DFT results

rev-vdW-DF2 run on Al/Ru-terminated RuAl(110) with one Ru atom 4.2 Å below the surface replaced by Rh finished: h_Rh above the clean-surface top atomic plane = -4.22 Å, Rh displacement from the ideal lattice site = 0.00 Å, nearest-neighbor Rh–Al distance = 2.59 Å, nearest-neighbor Rh–Ru distance = 2.98 Å, Bader charge of the rhodium atom = -1.87 e, greatest distance moved by a host atom = 0.01 Å